Simulation summary

| Compound | Symmetry | Case | Functional | Remark | Result | lab value |
|---|---|---|---|---|---|---|
| tetragonal niobium tetratelluride (NbTe₄) | #124 | (1 0 0)-oriented surface, 19.5 Å thick | DFT-HSE06 | - | calculated band gap 0.00 eV | bulk NbTe4 (P4/mcc): band gap = 0 eV (metallic, no gap) |
| tetragonal IrCoGe₄ | #123 | Pt_Ir defect, site fraction 1/4 | DFT-PBEsol | - | ΔE_sub -0.46 eV | - |
| Ta2Ru3 | I4/mmm | - | DFT-r2SCAN | - | electronic DOS in a window of about ±0.2 eV centered on the Fermi energy 0.642 states/eV per atom | - |
| triclinic BaCuO₄ | #2 | - | GAM | doubtful | ⟨ε∞⟩ 7.096; polarization-averaged long-wavelength refractive index 2.664 | - |
| rhombohedral Rb₂K₂BeAs₂ | #166 | - | DFT-HSE06 | - | calculated band gap 1.35 eV | - |
| Ti6Pt7Al16 | Fm-3m | Co substituting for Pt (site 1 of 2), 1 in 7 | DFT-HSE06 | - | electronic DOS in a window of about ±0.4 eV centered on the Fermi energy 0.238 states/eV per atom | - |
| tetragonal LuPb₂ | #139 | (1 0 0)-oriented surface, 5.8 Å thick | HISS | - | E_vac − EF 3.23 eV | - |
| tetragonal Y₂Pt₂Sn | #127 | - | r²SCAN+SOC | - | ΔHf -1.19 eV per atom | - |
| tetragonal MnZn₃Te₄ | #111 | Bi_Te defect, site fraction 1/16 | DFT-r2SCAN | - | net spin magnetisation per cell 0.998 Bohr magnetons; maximum site-projected spin moment 4.300 Bohr magnetons | - |
| tetragonal FrLiWO₄ | #82 | Cd_Li defect, site fraction 1/4 | BEEF-vdW | - | calculated widest band gap in the vicinity of the Fermi level 3.061 eV; calculated energy gap between occupied and unoccupied states 0.273 eV | - |
| MgLa2YO | P4/mmm | - | DFT-r2SCAN | - | electronic DOS in a window of about ±0.4 eV centered on the Fermi energy 0.804 states/eV per atom | - |
| orthorhombic CuMnZrS₄ | #74 | Mn_Zr⁰ defect, vs. pure elements, 28 atoms/cell | DFT-PBEsol | - | E_f 2.79 eV | - |